- La2ON in R-3m: r²SCAN first-neighbor distance r(La–N) 2.59 angstrom, first-neighbor distance r(La–O) 2.63 angstrom
- NiRuCuGe in F-43m: r²SCAN first-neighbor distance r(Ni–Cu) 2.52 angstrom, first-neighbor distance r(Ni–Ge) 2.52 angstrom, first-neighbor distance r(Ru–Cu) 2.52 angstrom
- LiEuB3S6 in Cc: r²SCAN first-neighbor distance r(B–S) 1.77 angstrom, first-neighbor distance r(Li–S) 2.49 angstrom, first-neighbor distance r(Eu–S) 2.98 angstrom
- Cs4PuF10 in I4/m: r²SCAN first-neighbor distance r(Pu–F) 2.15 angstrom, first-neighbor distance r(Cs–F) 2.90 angstrom
- SnCN2 in P6_3/mmc: r²SCAN first-neighbor distance r(C–N) 1.23 angstrom, first-neighbor distance r(Sn–N) 2.58 angstrom
- V2CoPd6 in Fmmm: r²SCAN first-neighbor distance r(V–Pd) 2.59 angstrom, first-neighbor distance r(Co–Pd) 2.64 angstrom
- YTi(PO4)2 in C2: r²SCAN+U first-neighbor distance r(P–O) 1.52 angstrom, first-neighbor distance r(Ti–O) 1.93 angstrom, first-neighbor distance r(Y–O) 2.30 angstrom
- Ac(CN2)F in P21/m: r²SCAN first-neighbor distance r(C–N) 1.23 angstrom, first-neighbor distance r(Ac–F) 2.50 angstrom
- Rh6PtGa in C2/m: r²SCAN first-neighbor distance r(Rh–Ga) 2.64 angstrom, Rh–Rh nearest-neighbor distance 2.66 angstrom, first-neighbor distance r(Rh–Pt) 2.70 angstrom
- CsRb2ZnF6 in P2_1/c: r²SCAN first-neighbor distance r(Zn–F) 1.92 angstrom, first-neighbor distance r(Rb–F) 2.78 angstrom, first-neighbor distance r(Cs–F) 2.81 angstrom
- Ni2NbIn in Fm-3m: r²SCAN first-neighbor distance r(Ni–In) 2.66 angstrom, first-neighbor distance r(Ni–Nb) 2.66 angstrom
- AlB2-type CaSi2: r²SCAN Si–Si nearest-neighbor distance 2.33 angstrom, first-neighbor distance r(Ca–Si) 3.18 angstrom
- Gd3Mg3PtGe2 in P-62m: r²SCAN first-neighbor distance r(Mg–Pt) 2.77 angstrom, first-neighbor distance r(Mg–Ge) 2.84 angstrom, first-neighbor distance r(Gd–Pt) 3.01 angstrom
- Rb6ZnCoO5 in Cm: r²SCAN+U first-neighbor distance r(Co–O) 1.82 angstrom, first-neighbor distance r(Zn–O) 1.88 angstrom, first-neighbor distance r(Rb–O) 2.69 angstrom
- MgAu5Sb in P4/mmm: r²SCAN Au–Au nearest-neighbor distance 2.89 angstrom, first-neighbor distance r(Mg–Au) 2.89 angstrom, first-neighbor distance r(Au–Sb) 2.90 angstrom
- Pd7ZnP2 in I4/mmm: r²SCAN first-neighbor distance r(Pd–P) 2.36 angstrom, first-neighbor distance r(Pd–Zn) 2.78 angstrom
- Na3MgIr2O6 in C2/m: r²SCAN first-neighbor distance r(Ir–O) 2.05 angstrom, first-neighbor distance r(Mg–O) 2.08 angstrom, first-neighbor distance r(Na–O) 2.31 angstrom
- RuOF2 in P2_1: r²SCAN first-neighbor distance r(Ru–O) 1.81 angstrom, first-neighbor distance r(Ru–F) 1.86 angstrom
- Na3In3RhO8 in R-3m: r²SCAN first-neighbor distance r(Rh–O) 2.02 angstrom, first-neighbor distance r(In–O) 2.18 angstrom, first-neighbor distance r(Na–O) 2.42 angstrom
- Ta3CoAl2C in Fd-3m: r²SCAN first-neighbor distance r(Ta–C) 2.17 angstrom, first-neighbor distance r(Co–Al) 2.49 angstrom
- Cs3Zr2I9 in P63/mmc: r²SCAN+rVV10 first-neighbor distance r(Zr–I) 2.89 angstrom, first-neighbor distance r(Cs–I) 3.95 angstrom
- SrMg6Zn4 in P-6m2: r²SCAN first-neighbor distance r(Mg–Zn) 2.66 angstrom, Zn–Zn nearest-neighbor distance 2.75 angstrom, first-neighbor distance r(Sr–Mg) 3.52 angstrom
- C11H14N2O5 in P-1: r²SCAN+rVV10 first-neighbor distance r(H–N) 1.01 angstrom, first-neighbor distance r(C–H) 1.08 angstrom, first-neighbor distance r(C–O) 1.22 angstrom, first-neighbor distance r(O–N) 1.23 angstrom, C–C nearest-neighbor distance 1.37 angstrom
- NaAg2TcCl8 in P2/m: r²SCAN+rVV10 first-neighbor distance r(Tc–Cl) 2.35 angstrom, first-neighbor distance r(Ag–Cl) 2.50 angstrom, first-neighbor distance r(Na–Cl) 2.73 angstrom